Calculated properties

ZrIr4Sn6 in I-42m, #121; DFT (r2SCAN); average Zr Bader charge 1.61 e; average Ir Bader charge -1.27 e; average Sn Bader charge 0.58 e
ScZr2Zn2 in Cmcm, #63; DFT (r2SCAN); average Sc Bader charge 1.38 e; average Zr Bader charge 0.54 e; average Zn Bader charge -1.23 e